Crystal; Space group; Theory; Result
RbAg2HfF8; C2/m; DFT-r2SCAN; "Rb 4p electron count per atom (filled states) 6.0; band center ε_4p − E_VBM of occupied Rb states -8.79 eV; Ag 4d electron count per atom (filled states) 9.6; band center ε_4d − E_VBM of occupied Ag states -1.83 eV; Hf 5d electron count per atom (filled states) 1.4; band center ε_5d − E_VBM of occupied Hf states -5.03 eV"
SrBiCuSe3; P21/m; r2SCAN+rVV10; "Bi 6s electron count per atom (filled states) 2.0; band center ε_6s − E_VBM of occupied Bi states -10.93 eV; Bi 6p electron count per atom (filled states) 2.2; Cu 3d electron count per atom (filled states) 9.8; band center ε_3d − E_VBM of occupied Cu states -1.97 eV; Se 4p electron count per atom (filled states) 4.9"
Mg3IrCu; Cmcm, No. 63; DFT-r2SCAN; "Ir 5d electron count per atom (filled states) 8.8; band center ε_5d − EF of occupied Ir states -2.32 eV; Cu 3d electron count per atom (filled states) 9.8; band center ε_3d − EF of occupied Cu states -3.14 eV"
La2ZnIrO6; R-3; DFT-r2SCAN; "Ir 5d electron count per atom (filled states) 6.7; band center ε_5d − E_VBM of occupied Ir states -3.51 eV; O 2p electron count per atom (filled states) 4.9; band center ε_2p − E_VBM of occupied O states -3.91 eV"
V3Ga; P4/mmm, No. 123; DFT-r2SCAN; "V 3d electron count per atom (filled states) 3.9; band center ε_3d − EF of occupied V states -1.59 eV; Ga 4s electron count per atom (filled states) 1.2; band center ε_4s − EF of occupied Ga states -7.24 eV; Ga 4p electron count per atom (filled states) 2.7; band center ε_4p − EF of occupied Ga states -2.94 eV"
C26H26F6N8O6Si; P-1, No. 2; r2SCAN+rVV10; "Si 3p electron count per atom (filled states) 0.6; band center ε_3p − E_VBM of occupied Si states -6.91 eV; C 2p electron count per atom (filled states) 2.6; band center ε_2p − E_VBM of occupied C states -5.35 eV; O 2p electron count per atom (filled states) 4.5; band center ε_2p − E_VBM of occupied O states -3.36 eV"
BiInSn2Br8; P-1, No. 2; r2SCAN+rVV10; "Bi 6s electron count per atom (filled states) 2.0; band center ε_6s − E_VBM of occupied Bi states -10.59 eV; Bi 6p electron count per atom (filled states) 2.0; In 5s electron count per atom (filled states) 2.0; band center ε_5s − E_VBM of occupied In states -2.33 eV; In 5p electron count per atom (filled states) 0.8"
InTa(PO4)2(SO4); Cc, No. 9; DFT-r2SCAN; "P 3p electron count per atom (filled states) 1.0; band center ε_3p − E_VBM of occupied P states -5.00 eV; S 3p electron count per atom (filled states) 1.2; band center ε_3p − E_VBM of occupied S states -6.81 eV; O 2p electron count per atom (filled states) 4.9; band center ε_2p − E_VBM of occupied O states -3.03 eV"